Simulation summary

tetragonal BaEuH2I2 (space group P4mm); r2SCAN+rVV10; average Bader charge of Ba: 1.43 e; average Bader charge of Eu: 1.47 e; average Bader charge of H: -0.71 e; average Bader charge of I: -0.75 e
orthorhombic ordered SrGe1.5Si0.5 (space group Fmmm); r2SCAN meta-GGA; average Bader charge of Sr: 1.38 e; average Bader charge of Ge: -0.76 e; average Bader charge of Si: -0.49 e
tetragonal HoCo2B2 (space group I4/mmm); r2SCAN meta-GGA; average Bader charge of Ho: 1.68 e; average Bader charge of Co: -0.22 e; average Bader charge of B: -0.62 e
Mg14MnAl (space group P-6m2); r2SCAN meta-GGA; average Bader charge of Mg: 0.62 e; average Bader charge of Mn: -3.93 e; average Bader charge of Al: -3.23 e